DFT results

[r2SCAN+rVV10] α-cristobalite SiO2(101) with a single-silanol density of 4.9 nm⁻², band of the Si-O stretch of OH bonded to Si (2 modes per cell) at the reacting site after the step Ge-O-H* + Hf(NMe2)4 → Ge-O-Hf(NMe2)3* + HNMe2 (earlier: GeCl4 binds at O-H and loses Cl as HCl, then H2O replaces the grafted group's Cl with OH, releasing HCl (three times)), in-plane cell area of 1.6 nm² (remark: such values missed their lab check in r2SCAN+rVV10; the product may have lower forms): harmonic vibrational frequency of the band's lowest mode = 938 1/cm, highest harmonic frequency in the band = 955 1/cm, harmonic vibrational wavenumber for light polarised along the surface normal = 954 1/cm, harmonic frequency for in-plane polarization = 941 1/cm